Calculated properties

Calculations on the initial uptake of tricarbonyl(cycloheptatriene)molybdenum after the inhibitor butanal (100 Pa; a layer with a one-molecule gap in each cell wherever it stays) on bare Mo(110) surface versus an amorphous Si$_{3}$N$_{4}$ surface with 4.3 NH$_{2}$ per nm² and 4.3 NH per nm² (precursor gas at 10 Pa) with transition-state theory on r2SCAN+rVV10 (no better than guessing on published processes) (remark: this method missed its lab check on sticking probabilities; first steps on ideal surfaces, not a film's selectivity; one patch of a glass that a learned potential made; the slab has a lower form; this approach missed its lab check on selectivity; uptake on Mo(110) is rough) yield a log10 of the uptake rate on Mo(110) over that on Si3N4 (150 °C) of -17.5, a log10 of the uptake rate on Mo(110) over that on Si3N4 (250 °C) of -14.7 and a log10 of the uptake rate on Mo(110) over that on Si3N4 (350 °C) of -12.7.